DFT results

Compound & Space group & System & Method & Result \\
\hline
tetragonal PtCoCuAl & #99 & - & PET-OMat-S (machine-learned potential) & Voigt–Reuss–Hill shear modulus 56.62 GPa; VRH-averaged elastic modulus E 152.5 GPa; elastic stiffness coefficient c11 196.5 GPa; elastic stiffness coefficient c12 144.1 GPa; elastic stiffness coefficient c13 156.2 GPa; elastic stiffness coefficient c33 185.7 GPa \\
orthorhombic CdSb & #61 & +0.75% biaxial strain parallel to (001) & LDA & E_strain 0.740 meV atom⁻¹; mean biaxial stress (tension positive) 0.677 GPa \\
Sr2ZnWO6 & P21/c & +1.5% biaxial strain in the (001) plane, other dimensions held & WC & E_strain 5.656 meV atom⁻¹; mean biaxial stress (tension positive) 4.607 GPa \\
orthorhombic NiCuSn8 & #21 & - & vdW-DF-cx & electronic DOS in a window of about ±0.2 eV centered on the Fermi energy 0.406 states/eV per atom \\
Cr3Se4 & - & free-standing 2D crystal, uniaxially strained by +1% along a shortest lattice vector & LDA & electronic DOS in a window of about ±0.2 eV centered on the Fermi energy 0.472 states/eV per atom; spin polarization around the Fermi energy 87.85 %; maximum local spin moment 3.833 Bohr magnetons; E_strain 0.503 meV atom⁻¹; uniaxial stress as force per unit width (positive for tension) 1.102 N/m \\
orthorhombic HfZr2TiN4 & #25 & (001)-plane biaxial strain: +3%, cell clamped out of plane & r2SCAN & average distance from each atom to its closest neighbor 2.252 Å; distance from titanium to the closest atom in its first coordination shell 2.219 Å; longest Ti bond length in the first coordination shell 2.320 Å \\
orthorhombic Ba4HfCr3O12 & #65 & - & r2SCAN & maximum local spin moment 2.190 Bohr magnetons \\
tetragonal PrNi4Ge2 & #136 & - & PBE & V/N 15 Å³ per atom \\